Calculated properties

Compound & Space group & System & Method & Remark & Result \\
\hline
GeCu₃O₄ & Pc, no. 7 & - & optPBE-vdW & - & DOS near E_F (about ±0.4 eV) 0.511 states/eV per atom; spin polarization P close to the Fermi level -28.92 %; maximum site-projected spin moment 0.314 Bohr magnetons \\
Rh₂MnZr & P4/mmm, no. 123 & - & revTPSS & - & DOS near E_F (about ±0.4 eV) 0.405 states/eV per atom; maximum site-projected spin moment 3.867 Bohr magnetons \\
CoIrTi₂ & R3̄m, no. 166 & - & PBEsol+SOC & - & DOS near E_F (about ±0.4 eV) 0.810 states/eV per atom; maximum site-projected spin moment 1.143 Bohr magnetons; max. abs. orbital moment on a single atom 0.036 Bohr magnetons \\
Zn₂Au₃Cu₃Ba₈ & P1, no. 1 & - & DFT (LDA) & - & DOS near E_F (about ±0.4 eV) 0.673 states/eV per atom \\
Sc3ZrRu4 & C2/m & - & HSEsol & - & DOS near E_F (about ±0.4 eV) 0.466 states/eV per atom \\
SnReTeS₂Se & Cm, no. 8 & -3% biaxial strain in the (010) plane & vdW-DF & - & DOS near E_F (about ±0.4 eV) 0.407 states/eV per atom \\
FeCuGe & Cmcm & - & HSEsol & - & DOS near E_F (about ±0.4 eV) 0.267 states/eV per atom; maximum site-projected spin moment 2.833 Bohr magnetons \\
Sn₄Si₃ & R3m, no. 160 & - & DFT (r2SCAN) & - & DOS near E_F (about ±0.4 eV) 0.098 states/eV per atom \\
NiPtFeMn & Pmmm, no. 47 & - & MS2 & - & DOS near E_F (about ±0.4 eV) 0.648 states/eV per atom; maximum site-projected spin moment 3.497 Bohr magnetons \\
Zr₃InC₂ MAX phase & - & - & MS-PBEl & - & DOS near E_F (about ±0.4 eV) 0.271 states/eV per atom \\
Ir₇Zr₄Ge₆ & Im3̄m, no. 229 & on the lattice of Zr4Co7Ge6 & DFT (r2SCAN) & - & DOS near E_F (about ±0.4 eV) 0.224 states/eV per atom \\
NbTa₄CrB₆ & P2/m, no. 10 & on the lattice of CrTa4NbC6 & DFT (r2SCAN) & - & DOS near E_F (about ±0.4 eV) 0.253 states/eV per atom; arithmetic mean of the Voigt and Reuss shear moduli 194.7 GPa; E_Hill 486.3 GPa; ν_VRH 0.249; polycrystalline longitudinal sound velocity 7.006 km/s; v_t (polycrystal) 4.053 km/s \\
La3Cu & Pnma & +1.5% biaxial strain in the (001) plane & vdW-DF3-opt2 & - & DOS near E_F (about ±0.4 eV) 1.348 states/eV per atom \\
Zn₆Fe & Fm3̄m, no. 225 & spins alternating (111) planes & DFT (PBEsol) & - & DOS near E_F (about ±0.4 eV) 0.420 states/eV per atom; maximum site-projected spin moment 0.920 Bohr magnetons; energy relative to the ferromagnetically initialized state 53.80 meV per Fe atom \\
Al2W2O7 & C2/m & on the lattice of Al2Hf2O7 & DFT (PBEsol) & - & DOS near E_F (about ±0.4 eV) 0.513 states/eV per atom \\
Sc8Ru6CoRh & Cmmm & +4.5% uniaxial strain along [010] & WC & - & DOS near E_F (about ±0.4 eV) 0.859 states/eV per atom \\
Pt₂Co & Immm, no. 71 & spins up-up-down-down & vdW-DF2 & - & DOS near E_F (about ±0.4 eV) 1.562 states/eV per atom; maximum site-projected spin moment 1.886 Bohr magnetons; E − E(parallel-spin start) 102.8 meV per Co atom \\
FeMn₂Ba₃O₉ & P3m1, no. 156 & +1.5% biaxial strain in the (0001) plane, other dimensions held & DFT (r2SCAN) & - & DOS near E_F (about ±0.4 eV) 0.466 states/eV per atom; spin polarization P close to the Fermi level 31.35 %; maximum site-projected spin moment 3.605 Bohr magnetons; strain energy per atom 4.861 meV per atom; average in-plane stress (σ_xx + σ_yy)/2 (tensile > 0) 4.441 GPa \\
C₁₆H₈Br₈GaS₄Se₈ & C2/c, no. 15 & - & r2SCAN+D3(BJ) & - & DOS near E_F (about ±0.4 eV) 0.069 states/eV per atom \\
ordered Sr₀.₅Ca₀.₅MgCu₂ & P4/mmm, no. 123 & +1% uniaxial strain along [100] & DFT (r2SCAN) & - & DOS near E_F (about ±0.4 eV) 0.411 states/eV per atom; strain energy per atom 0.262 meV per atom; uniaxial stress (tension positive) 0.411 GPa \\
GaCr₃C₂ & P6₃/mmc, no. 194 & +1% uniaxial strain along [11-20] & DFT (r2SCAN) & - & DOS near E_F (about ±0.4 eV) 0.605 states/eV per atom; spin polarization P close to the Fermi level 45.19 %; maximum site-projected spin moment 1.952 Bohr magnetons \\
Rh₈HfZn₃ & P3m1, no. 156 & - & DFT (r2SCAN) & - & DOS near E_F (about ±0.4 eV) 0.661 states/eV per atom \\
ordered Hf₀.₇₅Zr₀.₂₅PdGe & Cm, no. 8 & - & DFT (r2SCAN) & - & DOS near E_F (about ±0.4 eV) 0.240 states/eV per atom \\
IrCo6Ni5 & Cmmm & - & HISS & - & DOS near E_F (about ±0.4 eV) 0.333 states/eV per atom; spin polarization P close to the Fermi level -38.55 %; maximum site-projected spin moment 2.118 Bohr magnetons \\
HgLi₃Ir₈Ge₄ & I4/mmm, no. 139 & - & r2SCAN+SOC & doubtful & DOS near E_F (about ±0.4 eV) 0.246 states/eV per atom \\
Al₂NbZr₃C₂ & P3m1, no. 156 & - & DFT (PBEsol) & - & DOS near E_F (about ±0.4 eV) 0.404 states/eV per atom \\
Al₈PdIrFe₆ & I4/mmm, no. 139 & - & BEEF-vdW & - & DOS near E_F (about ±0.4 eV) 0.828 states/eV per atom; spin polarization P close to the Fermi level -50.39 %; maximum site-projected spin moment 0.852 Bohr magnetons \\
In₆NSb₂PAs₂ & Cm, no. 8 & +2.4% biaxial strain in the (001) plane & hybrid DFT (HSE06) & - & DOS near E_F (about ±0.4 eV) 0.075 states/eV per atom; strain energy per atom 8.790 meV per atom; average in-plane stress (σ_xx + σ_yy)/2 (tensile > 0) 2.126 GPa \\
PtNi₃Ca₈ & Pm, no. 6 & - & v2-sregTM & - & DOS near E_F (about ±0.4 eV) 0.765 states/eV per atom \\
WMo2TiSe8 & P3m1 & - & r2SCAN+D3(BJ) & - & DOS near E_F (about ±0.4 eV) 0.151 states/eV per atom; arithmetic mean of the Voigt and Reuss shear moduli 31.64 GPa; E_Hill 78.30 GPa; C11 173.5 GPa; C12 48.09 GPa; C13 10.95 GPa \\
SnFeMn & Pnma, no. 62 & - & optPBE-vdW & - & DOS near E_F (about ±0.4 eV) 0.788 states/eV per atom; spin polarization P close to the Fermi level -36.58 %; maximum site-projected spin moment 2.690 Bohr magnetons \\
RuIrNi4Al2C & P4/mmm & +2.4% uniaxial strain along [110] & DFT (LDA) & - & DOS near E_F (about ±0.4 eV) 0.650 states/eV per atom \\